Formula, Symmetry, Method, Site moments (Eu) [μB], Site moments (V) [μB]
Ca₂EuV₂O₈, #166, r2SCAN meta-GGA, 6.63, 0.08